{"formula": "reaction Si(OH)₃-SiH₃ + F⁻ (Si-Si cleavage, aqueous, Si cluster model)", "case": "4 further explicit waters, etchant at 1 mol/L, associative path", "xc": "LC-ωPBE-D3(BJ)/SMD//B3LYP-D4", "remark": "this method missed its lab check; the change with temperature is unreliable", "log10 of the pseudo-first-order Eyring rate constant per bond in s⁻¹ at 80 °C and 1 mol/L etchant": 1.7}
{"formula": "melt-quenched amorphous InGaZnO₄ (quench rate 270 K/ps)", "case": "24 Ga atoms, defect-free, quenched sample 5", "xc": "r2SCAN meta-GGA", "remark": "not checked against measurements; a learned potential made the glass", "mean initial-state ΔEB(Ga 1s) for the 16 sites with Ga–O coordination number 4 (zero at the mean of all Ga sites) [eV]": 0.01, "mean initial-state ΔEB(Ga 1s) for the 8 sites with Ga–O coordination number 5 (zero at the mean of all Ga sites) [eV]": -0.02}